Calculated properties

1. Sc$_3$AgAu$_2$ in P$\bar{3}$m1, No. 164: DFT-r2SCAN electrons per atom (filled shells, Sc 3d) 1.9, band centre from the Fermi level (filled shells, Sc 3d) -2.23 eV, electrons per atom (filled shells, Ag 4d) 9.7, band centre from the Fermi level (filled shells, Ag 4d) -5.39 eV, electrons per atom (filled shells, Au 5d) 9.6, band centre from the Fermi level (filled shells, Au 5d) -5.22 eV
2. PmZn$_3$P$_3$ in P6$_3$/mmc, No. 194: DFT-r2SCAN electrons per atom (filled shells, Pm 5d) 2.1, electrons per atom (filled shells, Zn 3d) 10, band centre from the valence band top (filled shells, Zn 3d) -7.46 eV, electrons per atom (filled shells, P 3p) 4.5, band centre from the valence band top (filled shells, P 3p) -3.08 eV